DFT results

| compound | case | method | remark | result |
|---|---|---|---|---|
| polar orthorhombic (Pca21) Hf0.5Zr0.5O2 with Ca on 3.12% of the cation sites and compensating vacancies on 1.56% of the O sites | (111) film at -1% biaxial strain, one quasi-random Zr16Hf15CaO63 cell, single domain, axis 1 the long one and 3 along the polarization as counted from fluorite | DFT (LDA) | not checked against measurements | d33,f (clamped film, out-of-plane) -2.44 pm/V |
| polar orthorhombic (Pca21) HfO2 with Mn on 9.38% of the cation sites and compensating vacancies on 4.69% of the O sites | stress-free, one quasi-random Hf29Mn3O61 cell, single domain, axis 1 the long one and 3 along the polarization as counted from fluorite | DFT-PBEsol | not checked against measurements; the polar phase is strongly distorted | effective piezoelectric coefficient d33,f of a clamped film along c 1.44 pm/V |
| wurtzite-type GaN with lutetium substituted on 8.33% of the cation sites | (0001) film at +2% biaxial strain, one quasi-random Ga44Lu4N48 cell, single domain | DFT-r2SCAN | the same calculation in r2SCAN+rVV10 missed its lab check | d33,f (clamped film, out-of-plane) 4.35 pm/V |
| polar orthorhombic (Pca21) ZrO2 with Zn on 3.12% of the cation sites and compensating vacancies on 1.56% of the O sites | (001) film at 0% biaxial strain, one quasi-random Zr31ZnO63 cell, single domain, axis 1 the long one and 3 along the polarization as counted from fluorite | DFT-r2SCAN | not checked against measurements | d33,f (clamped film, out-of-plane) -3.52 pm/V |